Calculated properties

| Formula | Symmetry | Case | Theory | Remark | Result |
|---|---|---|---|---|---|
| HfZrO4 | Pc | W on Hf's site next to interstitial O, polar orthorhombic phase, Hf and Zr in alternate (001) planes, charge -2, spin 1, about C1 symmetry | r²SCAN on HSE06 geometries | - | net spin on all the Hf atoms 0.03 electrons; net spin on all the O atoms 0.42 electrons; net spin on all the W atoms 1.49 electrons; net spin on all the Zr atoms 0.06 electrons |
| IrO2 | P42/mnm | Sb on Ir's site | RPBE on r²SCAN geometries | not checked against measurements | solution energy (against bulk Sb and bulk Ir) -1.02 eV |
| β-Si$_3$N$_4$ | - | vanadium dopant on a Si site, q = -2, S = 3/2, approximate Cs symmetry | PBEsol on HSE06 geometries | - | net spin on all the N atoms 0.41 electrons; net spin on all the Si atoms 0.30 electrons; net spin on all the V atoms 2.30 electrons |
| cubic diamond (C) | - | $\mathrm{V_{C}}$-$\mathrm{B_{C}}$ associate, spin state with total moment 1 μB for defect charge -2 and 0 μB for defect charge -3 | r²SCAN | the pair isn't bound at some charges; an unsure charge correction; one charge would lose its carrier to a band | mass-weighted displacement ΔQ between the charge states (-2/-3) 0.64 amu^½ Å; largest displacement of an atom between the charge states (-2/-3) 0.13 Å |
| carbon impurity diffusion along the Σ7 [$\bar{1}$11](321) STGB of FCC iridium | - | - | RPBE | the same calculation in r2SCAN missed its lab check | segregation energy from its most stable site in bulk Ir (negative if bound) -1.28 eV |
| α-cristobalite SiO$_2$(101) surface with 4.9 single silanol groups per nm² | - | band of the symmetric C-H stretch of CH2 bonded to two C (mixed with the C-H stretch of CH2 bonded to two C; one mode per cell) at the reacting site after the step O-H* + Ir(MeCp)(chd) → O-Ir(chd)* + MeCpH (chd = 1,3-cyclohexadiene), cell covering 1.6 square nanometres | r²SCAN+rVV10 | such values missed their lab check in r2SCAN+rVV10; the product may have lower forms | harmonic wavenumber 3001 cm-1; anharmonic wavenumber (Morse estimate) 2871 cm-1; harmonic wavenumber with D in place of H 2187 cm-1 |
| Ni$_2$AuSn$_4$ | #166 | grain-boundary-free, perfectly rough surfaces (p = 0), orientationally averaged | r²SCAN+SOC + a Boltzmann size-effect model | not checked against measurements; its bulk resistivity comes from a calculation that missed its lab check | square-wire resistivity at 295 K (5 nm wide) 45.5 μΩ cm; square-wire resistivity at 295 K (10 nm wide) 28.6 μΩ cm; square-wire resistivity at 295 K (20 nm wide) 20.1 μΩ cm; square-wire resistivity at 295 K (50 nm wide) 15.0 μΩ cm |
| hydroxylated α-Al2O3(0001), with 15.3 bridging OH per nm² | - | C atom (in a molecule with no bond to the surface; bonded to H and 2 C; one of 5 alike) of intact adsorbed aniline, coverage 0.73 per nm² | HSE06 ΔSCF on r²SCAN+rVV10 geometries | not checked against measurements | core-level C 1s binding-energy shift (relative to C bonded to H and 2 C in gaseous aniline, a mean over 5 such atoms) -0.55 eV |
| free-standing (011)-oriented film of polar orthorhombic HfO$_2$ (Pmn21, 5 cation layers thick) | - | indices for (a, b, c) = (3.4, 5.1, 3.8) Å, substitutional NH on O sites, 2 per 43 Å² on each side | one-shot HSE06 on r²SCAN+rVV10 orbitals and geometries | not checked against measurements; it may have no barrier to the lower form; sensitive to the arrangement of H; only metastable; the k-mesh can miss a band edge | ionisation energy (polarization's positive face) 4.09 eV; ionisation energy (polarization's negative face) 6.26 eV; electron affinity (polarization's positive face) 1.23 eV; electron affinity (polarization's negative face) 3.40 eV; calculated band gap (counting any surface states) 2.86 eV |
| a-HfO$_2$/a-Al$_2$O$_3$ stack | - | O atom (bonded to 2 Al at 1.75 to 1.76 Å and 1 Hf at 2.11 Å; 2.4 Å from the defect's centre; 0.9 Å into the amorphous Al2O3 from the interface) at interstitial H (charge -1; 0.2 Å into the amorphous HfO2 from the interface) in a stack | HSE06 ΔSCF | atoms' shifts narrowly missed their lab check; one small model of the interface; includes a wider rearrangement of the stack | core-level O 1s binding-energy shift (relative to the mean line inside the amorphous Al2O3 without the defect) 0.14 eV |
| reaction of HF with Si(OH)$_3$–OSi(OH)$_3$ (model compound for SiO$_2$) that cleaves the Si–O linkage in aqueous solution | - | 2 additional explicit H₂O, etchant at 1 mol L⁻¹, associative reaction path | PBE0-D3(BJ)/SMD//B3LYP-D4 | this method missed its lab check; in ωB97M-V/SMD it lies below a neighboring minimum, so is no barrier from that side | Gibbs energy of the second transition state relative to the separated reactants (H transfer, 25 °C) 38.9 kJ/mol |
| initially bare GaN(10-10), after replacing 1.0 N per nm² by 3 F each | - | reaction N(surface) + 3 HF(g) → 3 F(surface) + NH3(g), 0.99 nm² cell | r²SCAN+rVV10 | not checked against measurements | mean reaction energy (from zero up to this coverage) -4.31 eV |
| gaseous V(NtBu)I3 | - | name: (tert-butylimido)triiodovanadium | B2GP-PLYP-D3(BJ)//ωB97X-D3(BJ) | not checked against measurements | adiabatic ionization energy 8.80 eV |
| H at an interstitial site in amorphous InGaZnO$_4$ formed by cooling at 270 K/ps | - | sample mean, E$_F$ at the conduction-band edge, referenced to ½H$_2$ | r²SCAN | a learned potential made the glass; the activation energy is too high, to judge by measurements | lowest formation energy plus long-range migration barrier (charge +1) 0.04 eV |
| amorphous silicon nitride with excess silicon and 13 at.% incorporated H (SiN:H, simulated as Si$_{52}$N$_{56}$H$_{16}$) | - | one Ar atom, min.-energy site, 1 cell, d(center–nearest atom) = 2.22 Å in pristine glass, min. contact d(Ar···H) = 2.39 Å | PBE0-D3(BJ) on r²SCAN+rVV10 geometries | not checked against measurements; the glass is a bond-switching model | solution energy (from the free gas, negative if bound) 0.12 eV |
| amorphous indium gallium zinc oxide with an atomic ratio of In:Ga:Zn = 1:1:2 | - | In atom (neighbours O at 2.09, 2.09, 2.28 and 2.34 Å; nearest metal Zn at 3.00 Å; 1.6 Å from the defect) with the most spin in its sphere at an O vacancy with one H 4.7 Å away (charge 0; as H on metal; the missing O was bonded to 1 In and 2 Zn; the metals nearest to the vacant site are In at 1.6 Å, Zn at 2.2 Å, Zn at 2.4 Å, Zn at 3.1 Å and Ga at 3.4 Å) | r²SCAN | not checked against measurements; a learned potential made the glass; it may ionize in a larger cell; this method's Ga and In couplings were 30 to 70% too small in two measured radicals; the isotropic part lacks core polarization; this form is never the stable one in HSE06 | isotropic ¹¹⁵In hyperfine coupling 3287 MHz; principal ¹¹⁵In hyperfine value (smallest in size) 3214 MHz; principal ¹¹⁵In hyperfine value (middle in size) 3219 MHz; principal ¹¹⁵In hyperfine value (largest in size) 3427 MHz |